DFT results

| formula | space group | system | functional | result |
|---|---|---|---|---|
| Al4Ga2N3Sb3 | No. 156 | at 1.5 GPa | rVV10 | V/N 18.1 Å3/atom |
| TiZrN2 | No. 123 | -1% uniaxial strain along [001] | GGA-PBEsol | average Poisson strain 0.154 % |